Crystal & Symmetry & System & Functional & Remark & Result \\
\hline
gas-phase reaction ZrEtCl3 → ZrHCl3 + C2H4 & - & - & CCSD(T)//PBE0-D3(BJ) & not checked against measurements; the saddle lies below the separated products & enthalpy of activation at 298 K (one step) 118.6 kJ/mol \\
interstitial C at the asymmetric 53° grain boundary (12 -10 -2 3)/(-4 -6 10 13) in hcp Ru & - & site ranked 90 of 123 from the most stable by a learned potential, 0.77 solute atoms per nm² & PBEsol + Landauer transport & the same calculation in r2SCAN missed its lab check on pure metals' clean boundaries & change in specific resistance relative to the clean grain boundary 0.021 fΩ m²; areal resistance 0.809 fΩ m²; ⟨R⟩ from the (12 -10 -2 3) grain side 52.5 %; ⟨R⟩ from the (-4 -6 10 13) grain side 59.6 %; area-normalized Landauer conductance 0.6933 ×10¹⁵ S/m² \\
6-atom Cu cluster on β-Si3N4(0001) with 6.0 Si-H and 6.0 NH per nm² & - & before reaction with the surface & HSE06+D3(BJ)//r2SCAN+rVV10 & the same calculation in r2SCAN+rVV10 missed its lab check; rests on an intact structure that is metastable against reacting with the surface; the flat form isn't level & energy of the heaped or upright form less the flat-lying form -0.52 eV \\
(31-44) twin boundary of TaN with the WC structure & - & - & r2SCAN + Landauer transport & this method missed its lab check on pure metals' clean boundaries; a lower structure may exist; sensitive to the cell, as the crystal has few channels & areal resistance 120 fΩ m²; R̄ 78.2 %; area-normalized Landauer conductance 0.006521 ×10¹⁵ S/m² \\
W at the Σ9 (221)[1-10] symmetric tilt grain boundary in fcc Cu & - & one solute atom per 0.77 nm² & r2SCAN & only its sign was checked against measurements & change in ideal work of separation per segregant atom, Rice-Wang thermodynamic model, segregant at its most favourable site on either fracture surface (negative if embrittling) -0.02 eV; change in work of separation per area, solute in the most favourable surface site on either side of the fracture 0.00 J/m2 \\
fragmentation of surface-bound Ta(CH$_{3}$C(CH$_{2}$)(CH$_{3}$)N) into adsorbed atomic tantalum and adsorbed CH$_{3}$C(CH$_{2}$)(CH$_{3}$)N on the aluminum-terminated Al$_{3}$Ta(110) facet & - & - & RPBE//rev-vdW-DF2 & this method puts whole depositions too far uphill & reaction energy relative to isolated adsorbed species, without coadsorbate interactions 1.28 eV \\
Hf$_{0.5}$Zr$_{0.5}$O$_{2}$ in space group Pca2₁ (No. 29) & - & epitaxial constraint: polar phase (111), biaxial strain +1%, orientation of lowest energy for this phase, 1 SQS, Hf$_{16}$Zr$_{16}$O$_{64}$ & r2SCAN+rVV10 & not checked against measurements & pseudocubic lattice parameter, shortest axis 5.061 Å; intermediate pseudocubic lattice constant 5.080 Å; long-axis lattice parameter of the pseudocubic cell 5.274 Å \\
CuAl$_{2}$ & I4/mcm & freestanding NW (wire axis ∥ [100], D = 1 nm), modeled as a periodic Al$_{22}$Cu$_{11}$ cell of 33 atoms & r2SCAN & partly reconstructed from the ideal cut & mean change in bond length after relaxation, relative to the as-cut structure -1.1 %; max. NW cross-sectional width (nucleus to nucleus) 9.8 Å \\
melt-quenched amorphous InGaZnO$_{4}$ (quench rate 270 K/ps) & - & Ga atom (bonded to 4 O; 3.13 Å from the defect) at interstitial H (charge +1; as a hydroxyl; nearest metals Ga at 2.4 Å, In at 2.6 Å, In at 2.8 Å, Zn at 2.9 Å and Ga at 3.1 Å) & HSE06 on r2SCAN geometries & such values missed their lab check; a learned potential made the glass & ⁷¹Ga C_Q 30.1 MHz \\
Ge-doped antipolar orthorhombic Pbca ZrO$_{2}$ with 9.38% of the cation sites occupied by Ge & - & zero stress, one Zr$_{29}$Ge$_{3}$O$_{64}$ special quasirandom structure (SQS) & r2SCAN & not checked against measurements; the polar phase is strongly distorted & energy referenced to the polar Pca21 structure 50.7 meV per formula unit \\
gaseous SI2 & - & name: sulfur diiodide & ωB97M-V//ωB97X-D3(BJ) & - & I 5p character of the excess-electron orbital in the relaxed anion 53 %; S 3p character of the excess-electron orbital in the relaxed anion 43 %; excess-electron orbital RMS radius (optimised anion) 2.3 Å \\
elementary step *ZnCl + *H → *Zn + *HCl over Ni(111) & - & - & harmonic transition-state theory on rev-vdW-DF2 & this method missed its lab check on barriers; no saddle was found on the path & log10 of the forward rate constant in s⁻¹ at 200 °C, per site at unit coverages -2.2; log10 of the forward rate constant in s⁻¹ at 300 °C, per site at unit coverages 0.9; log10 of the forward rate constant in s⁻¹ at 400 °C, per site at unit coverages 3.1; log10 of the reverse rate constant in s⁻¹ at 300 °C, per site at unit coverages 12.2 \\
La-for-Al substitution in the TiN(001)/a-Al$_{2}$O$_{3}$/TiN(001) stack & - & distance 3.0 Å to the electrode's outermost atomic plane, interface 1, bonds to 4 O, 8.6×10¹³ cm⁻² & HSE06 & one site in one model & electrons donated by the defect to the electrode (Bader) 0.00; net atomic charge of La from Bader analysis 2.16 e \\
Zn-site-doped ZnO (P63mc, [Ti]/([Ti]+[Zn]) = 2.78%, N_Ti = 1.2×10²¹ cm⁻³) & - & periodic dopants in the neutral charge state, lattice vectors of the r2SCAN-relaxed undoped host, spin-orbit effects omitted & TASK on r2SCAN geometries & not checked against measurements & computed bandgap of the undoped material 2.069 eV \\
adsorbate-free TiN(100) paired with non-crystalline SiO$_{2}$ bearing 4.1 OH per square nanometre & - & initial uptake of tetrakis(dimethylamido)molybdenum after the inhibitor (dimethylamino)trimethylsilane (100 Pa; a layer with a one-molecule gap in each cell wherever it stays), partial pressure of the precursor: 10 Pa & transition-state theory on optB88-vdW//r2SCAN+rVV10 (no better than guessing on published processes) & r2SCAN+rVV10 missed its lab check on sticking probabilities; first steps on ideal surfaces, not a film's selectivity; one patch of a glass that a learned potential made; the slab has a lower form; this approach missed its lab check on selectivity; uptake on SiO2 is rough; uptake on TiN(100) may be too high & log10 of the uptake rate ratio, TiN(100) versus SiO$_{2}$, 150 °C 10.3; log10 of the uptake rate ratio, TiN(100) versus SiO$_{2}$, 250 °C 10.0 \\
dissociative ionization of gaseous Ti(NH$_{2}$)$_{3}$ to Ti(NH$_{2}$)$_{2}$⁺ + NH$_{2}$ + 2e⁻ by electron impact & - & - & PBE0-D3(BJ)//ωB97X-D3(BJ) & not checked against measurements & thermochemical reaction threshold ΔE(0 K) 10.33 eV \\
HfCp(NMe2)3 adsorbed on bare rutile TiO2(110) & - & coverage 0.87 per nm², reacted: split into HfC9H17N2 (on O and Ti) and C2H6N (on Ti), 1 Hf-N bond opened & rev-vdW-DF2//r2SCAN+rVV10 & not checked against measurements; depends on the slab's thickness; other products may be lower & reactive adsorption energy from the gas (negative if exothermic) -2.36 eV \\
ZrIn$_{2}$ & I4$_{1}$/amd & crystal structure from r2SCAN & LAK + Boltzmann transport with a constant mean free path & not checked against measurements & three-axis-averaged transverse orbital Δρ/ρ(0) at Bℓ = 100 T nm (ℓ the mean free path) 2.9 %; three-axis-averaged transverse orbital Δρ/ρ(0) at Bℓ = 1000 T nm (ℓ the mean free path) 61 %; longitudinal Lorentz-force magnetoresistance Δρ/ρ$_{0}$ (three-axis mean, B × mean free path = 100 T nm) 1.3 %; longitudinal Lorentz-force magnetoresistance Δρ/ρ$_{0}$ (three-axis mean, B × mean free path = 1000 T nm) 28 % \\
In-Ga-Zn oxide (amorphous, 2:2:1 metal atomic ratio) & - & O atom (bonded to 2 In and 1 Ga at 1.89 to 2.12 Å), undefected host, quenched structure no. 5 & r2SCAN with semicore states & such values missed their lab check; a learned potential made the glass & oxygen-17 quadrupolar coupling C_Q 4.80 MHz \\
gas-phase insertion Co(tmeda)Cl2 + SiH2 → Co(SiH2Cl)(tmeda)Cl & - & tmeda: tetramethylethylenediamine & ωB97X-D3(BJ) & - & Co–Cl distance in the product (broken bond) 3.67 Å; Mayer bond index for the cleaved Co-Cl bond in the product 0.03; length of the newly formed Co–Si bond in the product 2.40 Å; Mayer bond index for the Co-Si bond formed in the product 0.89; length of the newly formed Si–Cl bond in the product 2.14 Å; Mayer bond index for the Si-Cl bond formed in the product 0.91 \\
gas-phase dissociative ionization e⁻ + ScH(vinyl)2 → Sc(vinyl)2 + H⁺ + 2 e⁻ & - & - & B2GP-PLYP-D3(BJ)//ωB97X-D3(BJ) & not checked against measurements & thermochemical reaction threshold ΔE(0 K) 16.76 eV \\
GaSb & F-43m & 30° Shockley partial dislocation, Burgers vector 1/6⟨112⟩, line along ⟨110⟩, glide plane (111), core structure: Ga core: glide set, with its core atoms paired along the line; Sb core: glide set, unreconstructed, dipole array with cores 21 Å apart & r2SCAN & not checked against measurements; the cell has little or no gap, so it may not be converged & smallest Ga-Sb bond distance at the Sb core of the dislocation 2.60 Å; max. Ga-Sb bond length, Sb core 2.75 Å \\
alpha-quartz SiO$_{2}$ & - & pair made of H at an interstitial site and substitutional Zr on the Si site, charge 0, spin 1/2, about C1 symmetry, nucleus: O with 2 Si at 1.61 to 1.62 Å, 3.36 Å from the atom with the most spin & r2SCAN on HSE06 geometries & this charge is never the stable one; in a test radical the isotropic part was over 25% off the all-electron value & ¹⁷O A$_{iso}$ -19.3 MHz; anisotropic part b of the ¹⁷O hyperfine interaction (A∥ = a$_{iso}$ + 2b) -1.48 MHz \\
H–Ne pair (neutral atoms, isolated) & - & lowest electronic state found, relative to the separated-atom limit & scalar-relativistic MP2 & not checked against measurements & pair interaction energy at an interatomic distance of 1.2 Å 2.088 eV; pair interaction energy at an interatomic distance of 1.3 Å 1.561 eV; pair interaction energy at an interatomic distance of 1.4 Å 1.159 eV; pair interaction energy at an interatomic distance of 1.5 Å 0.854 eV; pair interaction energy at an interatomic distance of 1.6 Å 0.625 eV; pair interaction energy at an interatomic distance of 1.8 Å 0.329 eV \\